Computed values

r²SCAN+rVV10 shifted to the HSE06 gap gives C3H12B5NO10 (space group P-1) a long-wavelength refractive index of 1.53, an electronic contribution to the dielectric constant of 2.35, a refractive index at 589 nm of 1.54, a birefringence in the long-wavelength limit of 0.037, a Δn at 589 nm of 0.038 and an Abbe value of 83. r²SCAN+rVV10 gives C10H16B2Cl6P2 (space group Cmc2_1) an average C Bader charge of -0.44 e, an average H Bader charge of 0.09 e, an average B Bader charge of 1.75 e, an average P Bader charge of 1.90 e and an average Cl Bader charge of -0.72 e.